NiCl2* + SiH3* → NiCl* + SiH3Cl* step on the (111) surface of NiSi2 with Si termination by harmonic transition-state theory on rev-vdW-DF2 (remark: this method missed its lab check on barriers; the saddle is only one stage's, and another may be higher; DFT didn't follow the whole path) → log10(kf/s⁻¹) at 200 °C, per site at unit coverages 3.3, log10(kf/s⁻¹) at 300 °C, per site at unit coverages 4.8, log10(kf/s⁻¹) at 400 °C, per site at unit coverages 5.8, log10(k_rev/s⁻¹) at 300 °C, per site at unit coverages 4.8
*MoO2Cl2 + *SiH3 → *MoO2Cl + *SiH3Cl on Si-terminated tetragonal-phase MoSi2(112) by harmonic transition-state theory on RPBE//rev-vdW-DF2 (remark: the surface itself rearranges; only an estimate, as no saddle converged) → log10(k_rev/s⁻¹) at 300 °C, per site at unit coverages -14.9
gaseous MoO(acac), name: (acetylacetonato)oxomolybdenum by PBE0-D3(BJ)//ωB97X-D3(BJ) (remark: not checked against measurements; a ground state's spin is unsure) → vertical IE 6.54 eV, adiabatic IP 6.46 eV, electron affinity (vertical) 0.80 eV, AEA 0.98 eV
interstitial proton bonded to oxygen at a (10-10)-oriented 180° domain wall of wurtzite ZnO, the zigzag inversion boundary IDB*, charge +1, one defect per 101 Å² of wall, wall moving held flat by r²SCAN+rVV10 (remark: not checked against measurements) → domain-wall motion barrier without the defect, for the same wall area 1.500 eV
*Al(N(CH3)2)3Cl → *Al(N(CH3)2)2Cl + *N(CH3)2 on NiAl(110) (Al/Ni termination) by harmonic transition-state theory on optB88-vdW//rev-vdW-DF2 (remark: the same calculation in rev-vdW-DF2 missed its lab check on barriers) → log10(k1/s⁻¹), forward step, T = 200 °C 10.8, log10(k1/s⁻¹), forward step, T = 300 °C 11.1, log10(k1/s⁻¹), forward step, T = 400 °C 11.4, log10(k_rev/s⁻¹) at 300 °C, per site at unit coverages 5.7
aqueous reaction H2O + H6O9Si3 (SMILES O[Si]1(O)O[Si](O)(O)O[Si](O)(O)O1) → Si(OH)3(OSi(OH)2(OSi(OH)3)), undissociated molecules at 1 mol/L in pure water, no explicit solvent by PBE0-D3(BJ)/SMD//B3LYP-D4 (remark: checked against only a few measurements) → ΔG of reaction (25 °C) 18.6 kJ mol⁻¹
H interstitial in low-density amorphous InGaZnO4 (5.24 g/cm³), 168-atom sample no. 2 by HSE (remark: a learned potential made the glass; not checked against measurements; the RPA puts such levels lower in energy) → position of the (+1/-1) defect level below the bottom of the conduction band (energetically most favourable site for each charge, hydride centres only at -1) -0.71 eV, +1/-1 transition level depth below the conduction band edge, from the global-minimum site of each charge state -0.40 eV
amorphous indium zinc oxide (In:Zn = 1:1 in atomic ratio) with interstitial oxygen, at a site where it rests at charge 0 as a peroxide ion, with O bonded to Zn at 1.99 Å, Zn at 2.16 Å, In at 2.21 Å, and O bonded to Zn at 2.12 Å, Zn at 2.19 Å, In at 2.30 Å by HSE (remark: a learned potential made the glass; not checked against measurements, and a related check on crystals missed; a single hole may be bound too weakly; one site in one model) → Ec − ε(0/-) 0.23 eV, Ec − ε(-/2-) 0.85 eV, ε(0/-) − Ev 1.84 eV, ε(-/2-) − Ev 1.22 eV
gas-phase dissociation BHEt2 → BEt2 + H by CCSD(T)//ωB97X-D3(BJ) (remark: not checked against measurements) → 0 K bond dissociation energy 4.41 eV
BPSG oxide with atomic ratios B/Si = 3/14 and P/Si = 2/14 (simulation cell Si28B6P4O75), reaction B-O + NH3 → B-NH2 + H-O of one molecule with one B-O bond, at one 1.37 Å bond picked as typical, with the attacked B bonded to 3 O, and the leaving O to 1 B and 1 Si at an angle of 138° to the bond, in the product by r²SCAN+rVV10 (remark: the glass is a bond-switching model) → r(B_attacked–O_leaving) 2.56 Å, separation between the B under attack and the incoming molecule's N 1.42 Å, distance between the attacking molecule's nitrogen and the transferring hydrogen 3.37 Å, distance between the leaving O and the transferred H 0.97 Å
SiF3 on Si-terminated Mo3Si(110) by rev-vdW-DF2 → net Bader charge of the adsorbate -0.36 e, Δφ on adsorption at 1.35 nm² per adsorbate 0.83 eV, top harmonic vibrational frequency of the adsorbed species 833 1/cm
dissociation of adsorbed (CH3)3CNH2 into adsorbed CH3C(CH2)(CH3)NH2 and H on Ru(0001) at an EtCp precoverage of 1.9 nm⁻², 1.59 nm² cell by RPBE//rev-vdW-DF2 (remark: the reactant is unbound in this method, so this means little) → activation energy from the adsorbed reactant 0.95 eV
Mg4/H-Si(111), with one H on every top Si atom, unreacted with the surface by GGA-PBEsol (remark: the same calculation in r2SCAN+rVV10 missed its lab check; a larger cell may hold a lower, longer shape; rests on an intact structure that is metastable against reacting with the surface) → energy of the heaped or upright form less the flat-lying form -0.23 eV
(11-20)-plane 180° domain wall of wz-Al0.667Y0.333N, the armchair inversion boundary, one random arrangement of 240 sites by r²SCAN+rVV10 (remark: not checked against measurements) → domain-wall energy 210 mJ/m², mean areal energy barrier for flat-wall motion over one step 171 mJ/m²
Ge(110), with one H on each top Ge atom, etch step (*Ge)(*GeH)2GeH + H2O(g) + H2O(g) → (*Ge)(*GeH)2Ge(OH) + H2(g) + H2O(g) (H2O replacing H, with a second H2O as the proton's relay), 1.36 nm² cell by transition-state theory on r²SCAN+rVV10 (remark: this method missed its lab check on barriers) → log10(k/s⁻¹) for barrier crossing from the adsorbed state at 25 °C -14.8, log10(k/s⁻¹) for barrier crossing from the adsorbed state at 250 °C -4.4, log10(k/s⁻¹) for barrier crossing from the adsorbed state at 600 °C 1.0
alpha-quartz SiO2 [P3221], interstitial Li, charge 0, spin 1/2, about C1 symmetry, nucleus: O with 2 Si at 1.61 to 1.75 Å and 1 Li at 1.86 Å, 1.75 Å from the atom with the most spin by DD-PBE0 on HSE06 geometries (remark: this charge is never the stable one; its structure isn't quite that of the measured centre) → a_iso(¹⁷O) -9.52 MHz, ¹⁷O axial hyperfine parameter b with A∥ = a + 2b -0.97 MHz, quadrupolar coupling constant χ of oxygen-17 -5.30 MHz, spin density integrated over the atom's Voronoi cell 0.006 electrons
gaseous SiF2BrI, name: bromodifluoroiodosilane by binary-encounter-Bethe (BEB) theory on Hartree-Fock orbitals with an ωB97M-V threshold (remark: not checked against measurements) → peak total electron-impact ionisation cross-section 12.0 Å², E(σ_max) for electron-impact ionization 72 eV
gaseous HfCl2(NEtMe), name: dichloro(ethylmethylamido)hafnium by ωB97M-V//ωB97X-D3(BJ) → energy of the optimised, rearranged cation relative to the vertically ionised molecule -0.49 eV, ΔE_relax (anion, neutral geometry → anion geometry) -0.07 eV
reaction Rh(chd)* → Rh* + chd* on Rh(211), chd: 1,3-cyclohexadiene by harmonic transition-state theory on RPBE//rev-vdW-DF2 → log10(k1/s⁻¹), forward step, T = 200 °C 3.0, log10(k1/s⁻¹), forward step, T = 300 °C 4.6, log10(k1/s⁻¹), forward step, T = 400 °C 5.8, log10(k_rev/s⁻¹) at 300 °C, per site at unit coverages 3.5
aqueous cleavage of the Si-H bond of SiH-H on an edge of a ten-atom cage cut from silicon and capped with H, as on a (100) face (a cluster model of silicon) by HF, 3 further explicit waters, etchant at 1 mol/L, associative path by LC-ωPBE-D3(BJ)/SMD//B3LYP-D4 (remark: this method missed its lab check) → G(reactant complex) − G(separated reactants) at 25 °C 26.1 kJ mol⁻¹, Gibbs free energy of the intermediate (adduct) relative to the separated reactants at 25 °C 85.7 kJ mol⁻¹, free energy of the second transition state (Si–H bond breaking and hydrogen transfer) with respect to the isolated reactants at 25 °C 80.6 kJ mol⁻¹, free energy of the product complex with respect to the isolated reactants at 25 °C -20.0 kJ mol⁻¹
product complex of the gas-phase protolysis Ru(EtCp)(dmpd) + HI → Ru(EtCp)I + Hdmpd, singlet; Hdmpd: 2,4-dimethyl-1,3-pentadiene, dmpd: 2,4-dimethylpentadienyl by ωB97M-V//ωB97X-D3(BJ) (remark: not checked against measurements) → relative enthalpy ΔH at 298 K (isolated reactants taken as zero) -96.2 kJ mol⁻¹
monoclinic HfO2, boron at an interstitial site (B_{i}), in its lowest form at each charge by r²SCAN (remark: not checked against measurements) → relaxation volume of the defect with charge +1, electron chemical potential at the VBM 4.8 Å3, charge-state +1 relaxation volume, Fermi level pinned to the conduction band edge 5.7 Å3, ∂E^f/∂ε_biax, (001) plane, tensile ε > 0, q = +1, EF = VBM -134 meV/%, dE^f/dε under [100] uniaxial tension, charge state +1, EF = EV -53 meV/%
the aqueous half-reaction [SnF(H2O)5]³⁺ + 2 e⁻ ⇌ [SnF(H2O)3]⁺ + 2 H2O by LC-ωPBE-D3(BJ)/SMD//B3LYP-D4 with no outer waters and a literature proton hydration energy (remark: the same calculation in ωB97M-V/SMD missed its lab check; the method's mean absolute error on like measurements is 0.44 V) → E⁰ vs. standard hydrogen electrode 0.92 V
wurtzite GaN with 8.33% Be and 8.33% Ti on the cation sublattice, stress-free, one quasi-random Ga40Be4Ti4N48 cell by DFT-LDA (remark: not checked against measurements) → c-axis longitudinal acoustic velocity with piezoelectric stiffening 8.03 km s⁻¹
isolated neutral Al–Se atom pair, lowest electronic state found, spin-unrestricted by scalar-relativistic PBE0 (remark: unlike r2SCAN's) → net number of unpaired spins at a separation of 0.35 Å 1
short-circuited Ta(111)/wurtzite Al0.67Sc0.33N(0001)/Ta(111) capacitor, 8 cation planes thick, ordered alloy with zigzag chains of the rarer cation, bcc Ta strained to fit the film, single domain by r²SCAN+rVV10 (remark: not checked against measurements) → average out-of-plane polar displacement of cations relative to anions in the bulk 0.50 Å
Te-doped Pbcn Hf0.5Zr0.5O2 (12.5 cat.% Te), stress-free, one quasi-random Hf14Zr14Te4O64 cell by r²SCAN+rVV10 → V/N_cation 36.59 Å3
dissociative ionization of gaseous MoH2F into MoH2 + F⁺ + 2 e⁻ by electron impact by CCSD(T)//ωB97X-D3(BJ) (remark: not checked against measurements) → 0 K thermochemical threshold energy 22.51 eV
missing O atom near the interface of amorphous SiO2 with amorphous InGaZnO4, 6.4 Å into the amorphous InGaZnO4 from interface 1, total charge +1, reaction: H in the O vacancy → the vacancy + H on a nearby anion by r²SCAN + harmonic transition-state theory (remark: one path at one site in one model; only H's modes are counted; no tunnelling; not checked against measurements) → KIE (kH/kD) of the forward reaction at 125 °C 1.8, KIE (kH/kD) of the forward reaction at 400 °C 1.6, ratio of reverse rate constants for H and D, kr(H)/kr(D), at 125 °C 5.3, ratio of reverse rate constants for H and D, kr(H)/kr(D), at 400 °C 2.8
gas-phase reaction PtF2 → PtF + F by a collision-limit estimate on ωB97M-V//PBE0-D3(BJ) with Lindemann falloff (remark: not checked against measurements; spin-orbit coupling is treated only roughly) → log10 of the upper limit to the rate constant in s⁻¹ at 300 °C in 100 Pa of N2 -26.3
gaseous SiH2(SMe2), name: (dimethyl sulfide)dihydridosilicon by ωB97M-V//ωB97X-D3(BJ) → Si 3p AO contribution to the ionized MO (vertical ionization) 62 %, Si 3s AO contribution to the ionized MO (vertical ionization) 23 %, H 1s AO contribution to the ionized MO (vertical ionization) 9 %, r_rms of the orbital vacated on vertical ionisation 1.7 Å
P21/c monoclinic phase of HfO2 with Nd dopants at 18.8% of cation sites and charge-neutralizing O vacancies at 4.69% of sites, stress-free, one quasi-random Hf26Nd6O61 cell by HSE → average low-frequency dielectric constant at constant strain 17.9, smallest eigenvalue of the static εr tensor at zero strain change 15.9, intermediate principal value of the clamped static dielectric tensor 18.0, highest principal component of the static clamped-strain permittivity 19.9